Computed values

When tetragonal ErYO2Br2 (P4mm) is calculated with r2SCAN+rVV10 shifted to the HSE06 gap, the refractive index extrapolated to infinite wavelength is 1.98, the ε∞ is 3.93, the index of refraction at 589 nm is 2.02, the long-wavelength Δn is 0.095, the birefringence at a wavelength of 589 nm is 0.103 and the νd is 38.